Crystal & Space group & Case & Functional & Remark & CBM effective mass [m0] \\
\hline
RbGdTe2 & R-3m & - & r²SCAN & - & 0.49 \\
2H-copper(I) gallium oxide & - & - & GGA-PBEsol & - & 0.47 \\
C3H7NO2S & P212121 & - & r2SCAN+D3(BJ) & - & 2.42 \\
In2HfBr5I & I4mm & - & r2SCAN+rVV10 & - & 1.05 \\
KH$_{2}$PO$_{3}$Se & Cm & shear strain of +1.2% between the [100] and [010] directions & r²SCAN & - & 0.44 \\
SnZnSSe & P3m1 & - & LAK & - & 0.62 \\
Sn$_{3}$HfO$_{8}$ & C222 & - & r²SCAN & - & 0.34 \\
scheelite-type calcium wolframate & - & under biaxial strain of +2% in the (100) plane & GGA-PBEsol & - & 3.17 \\
tetragonal Sr₂CaPBi & P4/mmm, No. 123 & - & r²SCAN & - & 0.05 \\
K2Zn2STeSe & Cm & on the lattice of K2Cd2STeSe & GGA-PBEsol & - & 0.21 \\
C$_{14}$H$_{4}$S$_{12}$ & P-1 & -3% biaxial strain parallel to (001), zero out-of-plane strain & mTASK & - & 2.24 \\
SrPtF$_{6}$ & Fm-3m & under biaxial strain of +3% in the (001) plane & DFT-LDA & doubtful & 1.49 \\
C3H20N4O10 & Fmm2 & - & HSE06+D3(BJ) & - & 0.64 \\
Lu$_{3}$Cu$_{3}$SeS$_{5}$ & P31m & - & r2SCAN+D4 & - & 0.72 \\
O1-nickel(IV) oxide & P-3m1 & - & rVV10 & doubtful: it relaxed to a cell whose proportions differ from the given one's by over 8% & 0.74 \\
Cs4Au2BiP & Amm2 & - & TM & - & 0.44 \\
CBrAs & R3m & under biaxial strain of -1.5% in the (0001) plane & rVV10 & doubtful & 0.95 \\
BaSr2CaS4 & Cmmm & -3% biaxial strain in the (001) plane, other dimensions held & MS0 & doubtful & 0.43 \\
Pb$_{2}$BiTaO$_{6}$ & C2/m & -3% biaxial strain parallel to (100), zero out-of-plane strain & GGA-PBEsol & - & 0.44 \\
NiWO$_{4}$ (nickel tungsten oxide) & P2/c & under biaxial strain of +1% in the (010) plane & GGA-PBEsol & doubtful: the gap is so narrow that the bands may be inverted & 0.83 \\
RuAsTe & P2$_{1}$ & - & GLLB-SC & doubtful & 2.24 \\
La$_{2}$YBiO$_{4}$Te$_{2}$ & Amm2 & under uniaxial strain of -3% in the [010] direction, other dimensions fixed & r²SCAN & - & 0.97 \\
ordered Cd$_{0.75}$Hg$_{0.25}$S$_{0.5}$Te$_{0.5}$ & Pmm2 & - & r²SCAN & - & 0.07 \\
magnesium metagermanate ilmenite & - & uniaxially strained by -1% along [1-100] & AM05 & - & 0.33 \\
CB4Cl6O & R3m & +1.5% shear strain between [0001] and [11-20] & HSE06+D3 & doubtful: two programs disagree under rVV10 & 2.54 \\
Ca$_{2}$NCl (calcium nitride chloride) & R-3m & - & TPSS & - & 0.59 \\
CaClI & C2/m & - & HSE06+D3(BJ) & doubtful & 0.71 \\
y-YPS & - & +2% biaxial strain parallel to (001), zero out-of-plane strain & GGA-PBEsol & - & 0.47 \\
Bi2Sb4O8BrCl & I4/mmm & - & HSE & - & 0.29 \\
Li$_{2}$Si$_{3}$O$_{7}$ (lithium trisilicate) & Pbcm & - & r²SCAN & - & 0.55 \\
CaSb$_{2}$O$_{4}$ & I4/mmm & constrained to the CaIn$_{2}$O$_{4}$ lattice & TASK & - & 0.36 \\
ordered Zn$_{0.5}$Cd$_{0.5}$S$_{0.25}$Se$_{0.75}$ & P-42$_{1}$m & - & DFT-LDA & - & 0.08 \\